DFT results

DFT (r2SCAN) predicts that CuAg$_5$ (P4/mmm, #123) has a formation energy from the elements of 0.04 eV per atom.